Relaxed structures from a DFT study of Rh on Zn's site in MgZnSe2 (P-4m2)

They can include metastable forms and reference structures, such as a clean host or a free molecule. Learned potentials proposed many of the starting structures, and made any amorphous part.

A periodic cell (Mg24RhSe48Zn23, charge -1, atomic moments summing to 1.7 μB), relaxed in r2SCAN+rVV10:
96
Lattice="0 8.1612 11.6317 8.1612 -12.2419 0 8.1612 12.2419 0" pbc="T T T"
Mg 8.12 -8.183 0.03
Mg 12.236 -4.088 0.004
Mg 4.093 0.021 0.037
Mg 16.284 0.017 0.028
Mg 4.101 4.061 0.039
Mg 8.15 8.165 0
Se 7.929 -10.206 1.511
Se 8.146 -6.113 1.526
Se 4.077 -2.05 1.53
Se 8.159 -2.033 1.515
Se 12.235 -2.035 1.516
Se 4.3 2.04 1.517
Se 8.219 2.043 1.506
Se 12.171 2.042 1.504
Se 4.071 6.129 1.533
Se 8.151 6.116 1.521
Se 12.227 6.116 1.52
Se 8.154 10.193 1.528
Rh 2.031 2.042 2.546
Zn 10.181 -6.157 2.944
Zn 6.107 -6.13 2.911
Zn 6.118 -2.035 2.909
Zn 10.197 -2.036 2.903
Zn 6.233 2.039 2.931
Zn 10.197 2.034 2.919
Zn 14.161 2.036 2.928
Zn 6.11 6.113 2.91
Zn 10.19 6.114 2.91
Zn 6.117 10.207 2.906
Zn 10.198 10.243 2.947
Se 2.035 0.061 4.21
Se 2.025 4.026 4.204
Se 6.113 -4.082 4.294
Se 10.19 -4.067 4.287
Se 6.148 -0.009 4.308
Se 10.201 -0.005 4.305
Se 14.251 -0.011 4.306
Se 6.133 4.089 4.308
Se 10.188 4.075 4.299
Se 14.244 4.084 4.306
Se 6.106 8.162 4.292
Se 10.187 8.151 4.287
Mg 4.035 0.019 5.744
Mg 0.031 4.075 5.746
Mg 4.019 4.077 5.74
Mg 8.198 12.259 5.748
Mg 8.155 -4.089 5.82
Mg 8.166 -0.018 5.839
Mg 12.233 -0.021 5.839
Mg 8.156 4.083 5.831
Mg 12.221 4.078 5.829
Mg 4.061 8.157 5.817
Mg 8.151 8.171 5.812
Mg 12.225 8.169 5.812
Se 8.16 -6.139 7.33
Se 8.166 2.036 7.35
Se 4.07 2.053 7.302
Se 4.06 6.106 7.323
Se 8.158 6.126 7.338
Se 12.228 6.122 7.338
Se 8.148 10.223 7.32
Se 12.235 10.223 7.316
Se 8.154 14.292 7.307
Se 8.167 -2.055 7.36
Se 12.225 2.032 7.351
Se 4.063 10.187 7.363
Zn 6.105 -2.037 8.714
Zn 6.095 2.045 8.694
Zn 2.032 6.132 8.729
Zn 6.101 6.122 8.698
Zn 10.194 6.122 8.721
Zn 14.28 6.115 8.706
Zn 6.122 10.201 8.724
Zn 10.193 10.215 8.694
Zn 6.131 14.283 8.701
Zn 10.194 14.294 8.686
Zn 10.195 -2.051 8.763
Zn 10.195 2.014 8.752
Se 6.106 0.015 10.079
Se 10.195 -0.014 10.149
Se 2.029 4.077 10.099
Se 6.108 4.083 10.089
Se 10.192 4.08 10.107
Se 14.272 4.077 10.096
Se 6.111 8.148 10.085
Se 2.031 8.154 10.143
Se 10.19 8.17 10.086
Se 14.266 8.15 10.081
Se 6.115 12.255 10.087
Se 10.192 12.256 10.08
Mg 4.07 4.084 11.629
Mg 8.142 4.077 11.629
Mg 8.147 8.166 11.616
Mg 12.23 8.164 11.616
Mg 8.155 12.244 11.615
Mg 12.23 12.243 11.613

A periodic cell (Mg24RhSe48Zn23, atomic moments summing to 2.4 μB), relaxed in r2SCAN+rVV10:
96
Lattice="0 8.1612 11.6317 8.1612 -12.2419 0 8.1612 12.2419 0" pbc="T T T"
Mg 12.242 -4.078 -0.001
Mg 4.079 -0.003 0.001
Mg 4.081 4.085 0.002
Se 8.124 -10.201 1.512
Se 8.161 -6.117 1.524
Se 4.08 -2.043 1.526
Se 8.161 -2.037 1.525
Se 12.243 -2.037 1.524
Se 4.112 2.04 1.522
Se 8.168 2.042 1.525
Se 12.233 2.042 1.523
Se 4.08 6.124 1.526
Se 8.159 6.12 1.524
Se 12.241 6.12 1.523
Se 8.162 10.2 1.524
Zn 6.12 -6.121 2.904
Zn 10.199 -6.097 2.9
Zn 6.121 -2.042 2.906
Zn 10.202 -2.032 2.903
Rh 2.033 2.041 2.913
Zn 6.138 2.04 2.915
Zn 10.201 2.039 2.907
Zn 14.265 2.041 2.909
Zn 6.12 6.121 2.906
Zn 10.2 6.112 2.902
Zn 6.122 10.202 2.905
Zn 10.202 10.179 2.901
Se 6.121 -4.082 4.287
Se 10.2 -4.065 4.289
Se 2.039 -0.041 4.298
Se 6.123 -0.002 4.289
Se 10.201 0.003 4.29
Se 14.279 0 4.287
Se 2.036 4.123 4.298
Se 6.12 4.082 4.289
Se 10.199 4.077 4.289
Se 14.278 4.081 4.286
Se 10.201 8.145 4.288
Se 6.119 8.162 4.287
Mg 8.16 -4.08 5.817
Mg 4.085 -0.003 5.814
Mg 8.162 -0.001 5.818
Mg 12.24 -0.002 5.817
Mg 4.082 4.086 5.814
Mg 8.159 4.082 5.816
Mg 12.239 4.081 5.815
Mg 16.312 4.085 5.815
Mg 4.079 8.162 5.815
Mg 8.159 8.162 5.813
Mg 12.241 8.162 5.814
Mg 8.152 12.239 5.816
Se 8.159 -6.119 7.345
Se 8.163 -2.041 7.346
Se 4.076 2.041 7.332
Se 8.162 2.041 7.342
Se 12.242 2.04 7.342
Se 4.081 6.124 7.344
Se 8.162 6.122 7.34
Se 12.241 6.121 7.34
Se 4.08 10.201 7.345
Se 8.155 10.199 7.344
Se 12.244 10.2 7.343
Se 8.163 14.284 7.332
Zn 6.122 -2.041 8.723
Zn 10.203 -2.042 8.728
Zn 6.117 2.04 8.715
Zn 10.202 2.037 8.725
Zn 2.04 6.122 8.723
Zn 6.121 6.12 8.72
Zn 10.202 6.121 8.722
Zn 14.28 6.121 8.721
Zn 6.119 10.199 8.729
Zn 10.2 10.201 8.718
Zn 6.125 14.283 8.718
Zn 10.2 14.282 8.716
Se 6.119 0.002 10.099
Se 10.202 -0.002 10.111
Se 2.039 4.079 10.101
Se 6.119 4.079 10.099
Se 10.201 4.08 10.105
Se 14.281 4.08 10.102
Se 2.04 8.161 10.109
Se 6.118 8.156 10.105
Se 10.2 8.162 10.103
Se 14.28 8.16 10.103
Se 6.12 12.246 10.103
Se 10.201 12.243 10.099
Mg 8.158 0.007 11.628
Mg 4.08 4.079 11.627
Mg 8.157 4.084 11.629
Mg 8.159 8.164 11.63
Mg 12.24 8.164 11.63
Mg 8.16 12.241 11.629
Mg 12.24 12.241 11.628
Mg 8.159 16.321 11.629
Mg 8.159 20.398 11.628

A periodic cell (Mg24RhSe48Zn23, charge +2, atomic moments summing to 0.8 μB), relaxed in r2SCAN+rVV10:
96
Lattice="0 8.1612 11.6317 8.1612 -12.2419 0 8.1612 12.2419 0" pbc="T T T"
Se 8.128 -6.119 1.507
Se 4.106 -2.038 1.513
Se 8.166 -2.047 1.508
Se 12.234 -2.045 1.509
Se 8.184 2.038 1.502
Se 12.216 2.039 1.505
Se 4.102 6.123 1.51
Se 8.166 6.133 1.518
Se 12.231 6.133 1.52
Se 8.132 10.208 1.509
Se 8.096 -10.203 1.641
Se 4.133 2.041 1.644
Zn 10.194 -6.032 2.775
Rh 2.03 2.043 2.812
Zn 10.199 10.118 2.776
Zn 6.088 -6.1 2.901
Zn 6.152 -2.062 2.897
Zn 10.2 -2.041 2.886
Zn 10.2 2.042 2.926
Zn 6.146 6.142 2.898
Zn 10.198 6.126 2.897
Zn 6.088 10.183 2.895
Zn 6.284 2.039 3
Zn 14.117 2.039 3.006
Se 2.03 0.073 4.167
Se 2.034 4.011 4.17
Se 6.12 -4.079 4.286
Se 10.198 -4.111 4.272
Se 6.146 -0.021 4.286
Se 10.201 -0.014 4.282
Se 14.253 -0.022 4.29
Se 6.142 4.1 4.288
Se 10.198 4.095 4.291
Se 14.254 4.099 4.292
Se 6.115 8.164 4.282
Se 10.194 8.2 4.279
Mg 8.156 -4.086 5.807
Mg 4.123 0.036 5.796
Mg 8.185 -0.009 5.834
Mg 12.213 -0.011 5.838
Mg 4.125 4.053 5.809
Mg 8.178 4.086 5.844
Mg 12.215 4.083 5.846
Mg 16.269 4.05 5.817
Mg 4.079 8.158 5.804
Mg 8.147 8.168 5.808
Mg 12.242 8.169 5.806
Mg 8.108 12.271 5.811
Se 8.184 -6.136 7.315
Se 8.166 -2.055 7.339
Se 4.07 2.039 7.335
Se 8.166 2.03 7.347
Se 4.052 6.107 7.311
Se 8.157 6.139 7.34
Se 12.24 6.139 7.338
Se 4.072 10.185 7.342
Se 8.17 10.223 7.309
Se 12.224 10.232 7.298
Se 8.164 14.279 7.342
Se 12.235 2.028 7.352
Zn 6.112 -2.029 8.688
Zn 10.2 -2.05 8.72
Zn 6.13 2.039 8.716
Zn 10.2 2.037 8.736
Zn 2.039 6.113 8.725
Zn 6.104 6.12 8.695
Zn 10.2 6.129 8.717
Zn 14.29 6.119 8.696
Zn 6.122 10.209 8.699
Zn 10.2 10.214 8.705
Zn 6.106 14.279 8.727
Zn 10.2 14.284 8.729
Se 6.111 -0.015 10.102
Se 10.203 -0.025 10.123
Se 2.037 4.083 10.098
Se 6.105 4.085 10.078
Se 10.198 4.082 10.096
Se 14.288 4.086 10.083
Se 2.04 8.164 10.117
Se 6.109 8.172 10.09
Se 10.2 8.179 10.083
Se 14.282 8.178 10.083
Se 6.126 12.229 10.109
Se 10.202 12.244 10.09
Mg 8.155 0.03 11.604
Mg 4.08 4.071 11.605
Mg 8.148 4.096 11.592
Mg 12.244 4.096 11.596
Mg 4.082 8.135 11.611
Mg 16.312 8.136 11.6
Mg 8.164 8.151 11.608
Mg 12.231 8.154 11.611
Mg 4.086 12.27 11.612
Mg 8.173 12.255 11.625
Mg 12.228 12.255 11.627
Mg 8.153 16.314 11.605

A periodic cell (Mg12RhSe24Zn11, charge +3), relaxed in HSE06:
48
Lattice="-4.0806 -8.1612 -5.8158 4.0806 -8.1612 5.8158 -8.1612 4.0806 5.8158" pbc="T T T"
Rh -2.057 -6.122 -2.886
Zn -6.257 -6.106 -2.736
Se -2.074 -8.102 -1.654
Se -2.048 -4.141 -1.648
Se -2.036 -12.241 -1.492
Se -6.136 -8.195 -1.533
Se -6.129 -4.029 -1.487
Mg -8.195 -4.146 -0.016
Mg -4.189 -8.143 0.057
Mg -4.158 -4.13 0.069
Se -4.057 -10.192 1.502
Se -0.036 -10.188 1.527
Se -8.14 -6.125 1.532
Se -4.117 -2.059 1.509
Se -0.065 -2.062 1.506
Se -4.059 -6.139 1.551
Se -0.018 -6.133 1.57
Se 0.069 -14.272 1.651
Se -8.258 -2.03 1.672
Zn -10.218 -6.296 2.747
Zn -6.111 -10.194 2.861
Zn -2.077 -10.158 2.926
Zn -6.098 -6.149 2.919
Zn -2.091 -2.09 2.93
Zn -2.049 -6.137 2.971
Zn -5.981 -2.054 3.08
Se -6.097 -12.213 4.276
Se -6.11 -8.186 4.284
Se -2.046 -8.178 4.348
Se 2.045 -8.165 4.341
Se -6.133 -4.121 4.313
Se -2.053 -4.093 4.308
Se -6.113 0.029 4.296
Mg -0.011 -8.157 5.845
Mg -8.118 -8.071 5.765
Mg -4.109 -8.067 5.784
Mg -4.072 -4.07 5.828
Mg -0.022 -4.06 5.813
Mg -4.077 -0.022 5.839
Mg -8.106 4.001 5.766
Mg -8.11 -4.043 5.86
Mg -8.085 -0.059 5.86
Se 0.059 -6.1 7.328
Se -4.03 -6.111 7.362
Se -4.089 -2.046 7.35
Zn -6.107 -5.947 8.576
Zn -1.976 -6.093 8.727
Zn -6.106 -2.047 8.72

A periodic cell (Mg12RhSe24Zn11, net moment 3 μB), relaxed in HSE06:
48
Lattice="-4.0806 -8.1612 -5.8158 4.0806 -8.1612 5.8158 -8.1612 4.0806 5.8158" pbc="T T T"
Zn -6.139 -6.122 -2.913
Rh -2.043 -6.119 -2.903
Se -2.041 -12.246 -1.524
Se -6.121 -8.161 -1.523
Se -2.042 -8.193 -1.511
Se -6.125 -4.084 -1.525
Se -2.044 -4.046 -1.51
Mg -8.158 -8.162 0.001
Mg -4.087 -8.164 0.002
Mg -8.161 -4.083 0.003
Mg -4.09 -4.079 0
Mg 0 -4.078 -0.001
Se -0.031 -14.279 1.507
Se -4.088 -10.202 1.523
Se -0.003 -10.202 1.518
Se -8.155 -6.122 1.522
Se -4.079 -6.121 1.515
Se 0.002 -6.12 1.509
Se -8.13 -2.038 1.514
Se -4.071 -2.039 1.521
Se 0.007 -2.038 1.518
Zn -6.122 -10.204 2.917
Zn -2.044 -10.2 2.907
Zn 2.032 -10.184 2.903
Zn -10.197 -6.134 2.901
Zn -6.113 -6.121 2.91
Zn -2.036 -6.12 2.9
Zn -6.102 -2.037 2.913
Zn -2.029 -2.04 2.904
Se -6.124 -12.242 4.306
Se -6.119 -8.16 4.299
Se -2.044 -8.157 4.291
Se 2.035 -8.153 4.294
Se -6.117 -4.079 4.297
Se -2.039 -4.081 4.291
Se -6.121 0.001 4.301
Mg -8.162 -8.156 5.811
Mg -4.079 -8.154 5.819
Mg -0.005 -8.161 5.816
Mg 4.075 -8.163 5.814
Mg -8.157 -4.082 5.813
Mg -4.075 -4.079 5.816
Mg 0 -4.079 5.815
Se -4.086 -6.116 7.339
Se -0.019 -6.119 7.335
Se -4.079 -2.039 7.338
Zn -2.049 -6.119 8.732
Zn -6.122 -2.04 8.719

A periodic cell (Mg12RhSe24Zn11, charge -1, net moment 2 μB), relaxed in HSE06:
48
Lattice="-4.0806 -8.1612 -5.8158 4.0806 -8.1612 5.8158 -8.1612 4.0806 5.8158" pbc="T T T"
Zn -2.025 -10.161 -2.867
Zn -6.257 -6.123 -2.888
Se -2.039 -8.102 -1.592
Se -2.054 -4.139 -1.595
Se -2.048 -12.24 -1.534
Se -6.132 -8.173 -1.502
Se -6.155 -4.079 -1.515
Mg -4.029 -8.148 -0.055
Mg -4.049 -4.096 -0.064
Mg -0.057 -4.087 -0.066
Mg -0.033 -12.263 0.032
Mg -4.069 -12.242 0.012
Mg -0.054 0.023 0.034
Mg -8.145 -8.158 0.05
Mg -8.147 -4.043 0.074
Se -0.24 -14.281 1.504
Se -4.104 -10.183 1.516
Se -0.024 -10.181 1.496
Se -4.074 -6.121 1.507
Se 0.005 -6.118 1.482
Se -3.977 -2.061 1.499
Se 0.052 -2.061 1.493
Se -7.929 -2.026 1.544
Se -8.129 -6.119 1.558
Rh -10.214 -2.039 2.565
Zn -2.053 -10.205 2.9
Zn 1.981 -10.24 2.949
Zn -6.084 -6.125 2.939
Zn -2.022 -6.117 2.881
Zn 2.02 -6.124 2.908
Zn -5.965 -2.041 2.933
Zn -1.958 -2.036 2.897
Zn -6.111 -10.199 2.957
Se 2.011 -8.162 4.285
Se -2.049 -8.148 4.28
Se -6.076 -4.085 4.329
Se -2.024 -4.082 4.295
Se -6.093 -0.002 4.34
Se -6.131 -12.228 4.367
Se -6.111 -8.162 4.354
Mg -0.017 -8.162 5.823
Mg -8.201 -4.073 5.75
Mg -4.05 -8.179 5.873
Mg -4.048 -4.091 5.85
Se -0.123 -6.119 7.348
Se -4.123 -6.117 7.372
Se -4.068 -2.047 7.372
Zn -2.113 -6.113 8.788

A periodic cell (Mg12RhSe24Zn11, charge -2, net moment 1 μB), relaxed in HSE06:
48
Lattice="-4.0806 -8.1612 -5.8158 4.0806 -8.1612 5.8158 -8.1612 4.0806 5.8158" pbc="T T T"
Zn -1.996 -10.194 -2.754
Zn -6.268 -6.144 -2.815
Se -2.039 -4.147 -1.716
Se -2.023 -8.058 -1.645
Se -6.125 -8.22 -1.462
Se -6.168 -4.073 -1.498
Se -1.855 -12.249 -1.412
Mg -3.959 -8.186 -0.073
Mg -0.078 -8.177 -0.075
Mg -3.999 -4.089 -0.133
Mg -0.108 -4.126 -0.082
Mg -3.958 -12.276 0.006
Mg -8.159 -8.173 0.061
Mg -8.199 -4.037 0.058
Mg -0.059 -0.028 0.064
Se -4.023 -6.107 1.447
Se -0.314 -14.368 1.528
Se -4.095 -10.215 1.51
Se -0.049 -10.146 1.542
Se -8.17 -6.112 1.522
Se 0.013 -6.138 1.507
Se -7.844 -2.078 1.536
Se -3.961 -2.086 1.503
Se 0.089 -2.122 1.514
Rh -10.208 -1.612 1.994
Zn -6.074 -6.057 2.806
Zn -6.136 -10.192 2.899
Zn -2.022 -6.187 2.925
Zn -1.933 -2.064 2.894
Zn 1.963 -10.171 2.974
Zn -2.079 -10.149 2.956
Zn 2.018 -6.069 2.982
Zn -5.94 -2.049 2.981
Se -6.13 -8.094 4.157
Se -6.17 -12.211 4.341
Se 1.967 -8.131 4.346
Se -6.07 -4.107 4.337
Se -1.958 -4.111 4.308
Se -2.228 -8.145 4.395
Se -6.111 0.003 4.352
Mg -0.117 -8.18 5.829
Mg -4.015 -4.106 5.82
Mg -7.796 -8.259 6.096
Mg -4.453 -8.245 6.069
Se -4.142 -6.071 7.39
Se -0.117 -6.137 7.372
Se -4.115 -2.073 7.353
Zn -2.128 -6.111 8.773

A periodic cell (Mg12RhSe24Zn11, charge -3), relaxed in HSE06 with forces of up to 0.11 eV/Å left:
48
Lattice="-4.0806 -8.1612 -5.8158 4.0806 -8.1612 5.8158 -8.1612 4.0806 5.8158" pbc="T T T"
Mg -4.029 -8.158 -5.684
Zn -6.081 -6.117 -2.993
Rh -2.073 -6.166 -1.777
Se -2.081 -3.726 -1.659
Se -2.088 -8.608 -1.642
Se -6.075 -8.181 -1.593
Se -1.975 -12.237 -1.463
Se -6.114 -4.086 -1.542
Mg -3.877 -7.684 -0.252
Mg -0.227 -4.561 -0.293
Mg -0.288 -7.709 -0.242
Mg -3.903 -4.454 -0.2
Mg -4.033 -12.121 0.047
Mg -8.091 -3.995 0.083
Mg -0.007 -12.256 0.183
Se -0.073 -9.966 1.346
Se -0.017 -2.296 1.277
Se -4.029 -2.206 1.425
Se -4.061 -10.005 1.47
Se -8.072 -6.18 1.45
Se 0.108 -14.301 1.654
Se 0.08 -6.116 1.734
Se -8.251 -2.076 1.701
Se -4.148 -6.101 1.753
Zn -10.244 -6.337 2.637
Zn -6.08 -2.073 2.776
Zn -1.961 -2.06 2.777
Zn -6.022 -10.179 2.926
Zn -2.013 -10.181 2.864
Zn -2.02 -6.12 3
Zn -6.191 -6.114 3.09
Zn 2.119 -6.127 3.06
Se -6.079 -12.232 4.347
Se -1.997 -4.02 4.329
Se -6.109 -0.057 4.279
Se -6.137 -8.192 4.426
Se -2.038 -8.186 4.375
Se 2.119 -8.178 4.352
Se -6.168 -4.011 4.368
Mg -4.02 -0.05 5.743
Mg 0.047 -8.238 5.846
Mg -4.073 -4.03 5.797
Mg -4.067 -8.277 5.956
Se -4.033 -6.078 7.287
Se -0.029 -6.107 7.302
Se -4.037 -2.026 7.382
Zn -6.203 -5.942 8.5
Zn -2.035 -6.128 8.775

A periodic cell (Mg12RhSe24Zn11, charge +1, net moment 4 μB), relaxed in HSE06 with forces of up to 0.16 eV/Å left:
48
Lattice="-4.0806 -8.1612 -5.8158 4.0806 -8.1612 5.8158 -8.1612 4.0806 5.8158" pbc="T T T"
Zn -6.175 -6.12 -2.857
Rh -2.044 -6.118 -2.913
Se -2.043 -8.175 -1.571
Se -2.049 -4.064 -1.565
Se -2.043 -12.247 -1.525
Se -6.115 -8.168 -1.514
Se -6.114 -4.066 -1.507
Mg -8.159 -8.162 0.005
Mg -4.097 -8.152 0.02
Mg -8.172 -4.092 -0.016
Mg -4.097 -4.091 0.032
Se -4.071 -10.2 1.512
Se -0.013 -10.211 1.507
Se -8.151 -6.112 1.515
Se -4.071 -6.125 1.53
Se -0.013 -6.125 1.519
Se -4.076 -2.038 1.523
Se -0.014 -2.032 1.508
Se -0.014 -14.278 1.564
Se -8.151 -2.034 1.573
Zn -6.12 -10.2 2.882
Zn -2.047 -10.193 2.908
Zn -10.203 -6.172 2.855
Zn -6.116 -6.126 2.908
Zn -2.039 -6.122 2.925
Zn -2.041 -2.049 2.918
Zn -6.065 -2.038 2.963
Se -6.116 -12.227 4.287
Se -6.118 -8.172 4.284
Se -2.041 -8.168 4.306
Se 2.037 -8.154 4.296
Se -6.126 -4.091 4.3
Se -2.043 -4.082 4.298
Se -6.126 0.013 4.306
Mg -0.002 -8.155 5.824
Mg -8.15 -8.146 5.781
Mg -4.091 -8.137 5.795
Mg -8.146 -4.073 5.827
Mg -4.079 -4.082 5.818
Mg -0.005 -4.08 5.814
Mg -8.149 -0.011 5.831
Se -4.074 -6.126 7.338
Se -0.002 -6.114 7.341
Se -4.085 -2.041 7.331
Zn -6.126 -6.068 8.676
Zn -2.038 -6.115 8.728
Zn -6.121 -2.04 8.709
Mg -4.069 -4.094 11.602

A periodic cell (Mg12RhSe24Zn11, charge +1, net moment 2 μB), relaxed in HSE06:
48
Lattice="-4.0806 -8.1612 -5.8158 4.0806 -8.1612 5.8158 -8.1612 4.0806 5.8158" pbc="T T T"
Mg -4.063 -8.165 -5.79
Rh -2.047 -6.117 -2.905
Zn -6.235 -6.109 -2.815
Se -2.055 -8.203 -1.68
Se -2.06 -4.023 -1.659
Se -2.025 -12.265 -1.499
Se -6.138 -8.185 -1.524
Se -6.162 -4.042 -1.489
Mg -4.084 -12.232 -0.001
Mg -4.095 -8.146 -0.034
Mg -8.188 -4.084 0.048
Mg -4.096 -4.099 -0.023
Se -4.068 -10.178 1.493
Se -0.034 -10.159 1.491
Se -8.131 -6.143 1.52
Se -4.06 -6.128 1.499
Se -0.022 -6.13 1.502
Se -4.058 -2.057 1.495
Se -0.02 -2.082 1.482
Se -0.05 -14.278 1.655
Se -8.126 -2.038 1.664
Zn -10.202 -6.246 2.813
Zn -6.11 -10.192 2.888
Zn -2.057 -10.182 2.91
Zn -6.094 -6.145 2.911
Zn -2.044 -6.132 2.925
Zn -2.037 -2.06 2.906
Zn -6.004 -2.046 2.986
Se -6.116 -12.209 4.317
Se -6.113 -8.18 4.319
Se -2.058 -8.171 4.325
Se 2.049 -8.132 4.321
Se -6.093 -4.107 4.299
Se -2.031 -4.087 4.29
Se -6.099 0.015 4.301
Mg -0.007 -8.156 5.823
Mg -8.141 -8.149 5.841
Mg -8.16 -4.054 5.762
Mg -4.057 -4.074 5.816
Mg -8.165 -0.033 5.768
Mg -4.072 -0.018 5.831
Mg -4.094 -8.148 5.852
Se -4.064 -6.1 7.339
Se -0.017 -6.109 7.338
Se -4.082 -2.048 7.345
Zn -6.131 -5.994 8.638
Zn -2.039 -6.096 8.742
Zn -6.128 -2.04 8.706

A periodic cell (Mg12RhSe24Zn11, charge +2, net moment 3 μB), relaxed in HSE06:
48
Lattice="-4.0806 -8.1612 -5.8158 4.0806 -8.1612 5.8158 -8.1612 4.0806 5.8158" pbc="T T T"
Zn -6.295 -6.112 -2.762
Se -2.059 -8.201 -1.733
Se -2.071 -4.036 -1.715
Se -2.039 -12.272 -1.503
Se -6.126 -8.2 -1.522
Se -6.145 -4.026 -1.484
Mg -8.148 -8.186 0.021
Mg -4.097 -8.15 -0.018
Mg -8.181 -4.089 0.036
Mg -4.099 -4.115 0
Se -4.071 -10.182 1.493
Se -0.047 -10.175 1.49
Se -8.119 -6.129 1.528
Se -4.054 -6.138 1.505
Se -0.026 -6.135 1.494
Se -4.048 -2.055 1.483
Se -0.028 -2.071 1.473
Se -0.063 -14.27 1.717
Se -8.121 -2.022 1.731
Zn -10.203 -6.287 2.785
Zn -6.107 -10.189 2.887
Zn -2.071 -10.167 2.905
Zn -6.076 -6.156 2.913
Zn -2.039 -6.131 2.921
Zn -2.036 -2.076 2.902
Rh -10.216 -2.035 2.877
Zn -5.936 -2.05 3.023
Se -6.106 -12.199 4.323
Se -6.106 -8.183 4.319
Se -2.051 -8.168 4.324
Se 2.038 -8.123 4.322
Se -6.1 -4.118 4.301
Se -2.037 -4.094 4.287
Se -6.102 0.02 4.307
Mg -8.145 -8.137 5.804
Mg -4.085 -8.119 5.826
Mg -0.013 -8.143 5.83
Mg -8.161 -4.06 5.763
Mg -4.053 -4.075 5.821
Mg -0.014 -4.068 5.815
Mg -8.165 -0.042 5.768
Mg -8.146 4.07 5.811
Se -0.019 -6.101 7.344
Se -4.057 -6.109 7.362
Se -4.078 -2.051 7.352
Zn -6.143 -5.952 8.613
Zn -6.132 -2.04 8.693
Zn -2.028 -6.086 8.761

A periodic cell (Mg12RhSe24Zn11, charge +2, net moment 1 μB), relaxed in HSE06 with forces of up to 0.11 eV/Å left:
48
Lattice="-4.0806 -8.1612 -5.8158 4.0806 -8.1612 5.8158 -8.1612 4.0806 5.8158" pbc="T T T"
Zn -6.303 -6.105 -2.76
Se -2.054 -8.044 -1.679
Se -2.063 -4.196 -1.671
Se -2.04 -12.227 -1.516
Se -6.14 -8.195 -1.532
Se -6.159 -4.026 -1.492
Mg -4.092 -12.222 -0.003
Mg -8.15 -8.181 0.034
Mg -4.134 -8.132 -0.007
Mg -8.186 -4.096 0.034
Mg -4.137 -4.139 0.009
Se -4.073 -10.174 1.49
Se -0.051 -10.174 1.49
Se -8.123 -6.122 1.534
Se -4.063 -6.141 1.529
Se -0.006 -6.135 1.527
Se -4.042 -2.069 1.472
Se -0.028 -2.068 1.469
Se -0.09 -14.263 1.658
Se -8.096 -2.027 1.688
Zn -10.204 -6.215 2.774
Rh -10.219 -2.036 2.77
Zn -6.108 -10.191 2.892
Zn -2.078 -10.162 2.909
Zn -6.085 -6.153 2.927
Zn -2.037 -6.132 2.93
Zn -2.036 -2.079 2.904
Zn -5.925 -2.051 3.026
Se -6.116 -12.204 4.324
Se -6.105 -8.184 4.323
Se -2.05 -8.165 4.323
Se 2.027 -8.175 4.313
Se -6.085 -4.111 4.305
Se -2.033 -4.093 4.29
Se -6.092 0.016 4.301
Mg -8.148 -8.119 5.796
Mg -4.081 -8.115 5.829
Mg -0.018 -8.149 5.833
Mg -4.046 -4.081 5.832
Mg -8.12 -4.039 5.788
Mg -8.125 -0.063 5.792
Mg -8.157 4.06 5.804
Se -0.016 -6.097 7.331
Se -4.059 -6.116 7.367
Se -4.076 -2.052 7.356
Zn -6.142 -6.024 8.6
Zn -6.117 -2.045 8.706
Zn -2.026 -6.087 8.757

A periodic cell (Mg12RhSe24Zn11, charge +3), relaxed in DD-RSH-CAM:
48
Lattice="-4.0806 -8.1612 -5.8158 4.0806 -8.1612 5.8158 -8.1612 4.0806 5.8158" pbc="T T T"
Rh -2.056 -6.121 -2.883
Zn -6.25 -6.104 -2.733
Se -2.073 -8.08 -1.643
Se -2.049 -4.163 -1.636
Se -2.033 -12.238 -1.474
Se -6.138 -8.197 -1.52
Se -6.134 -4.023 -1.469
Mg -8.198 -4.152 -0.016
Mg -4.195 -8.14 0.054
Mg -4.165 -4.132 0.072
Se -4.054 -10.189 1.481
Se -0.04 -10.184 1.511
Se -8.138 -6.128 1.517
Se -4.056 -6.141 1.537
Se -4.122 -2.06 1.492
Se -0.07 -2.067 1.489
Se 0.095 -14.273 1.642
Se -0.02 -6.134 1.557
Se -8.284 -2.03 1.661
Zn -10.22 -6.295 2.745
Zn -6.11 -10.193 2.854
Zn -2.079 -10.157 2.926
Zn -6.098 -6.149 2.919
Zn -2.097 -2.091 2.928
Zn -2.049 -6.14 2.976
Zn -5.988 -2.054 3.079
Se -6.096 -12.209 4.288
Se -6.109 -8.189 4.296
Se -6.13 -4.123 4.327
Se -2.052 -4.093 4.323
Se -6.112 0.031 4.309
Se -2.048 -8.181 4.37
Se 2.045 -8.168 4.359
Mg -0.01 -8.156 5.848
Mg -8.115 -8.065 5.764
Mg -4.113 -8.059 5.785
Mg -4.07 -4.071 5.828
Mg -0.021 -4.062 5.811
Mg -4.078 -0.022 5.838
Mg -8.104 3.994 5.764
Mg -8.103 -4.04 5.861
Mg -8.078 -0.062 5.861
Se -4.028 -6.109 7.35
Se 0.068 -6.099 7.313
Se -4.091 -2.046 7.333
Zn -6.107 -5.948 8.575
Zn -1.971 -6.092 8.725
Zn -6.106 -2.047 8.724
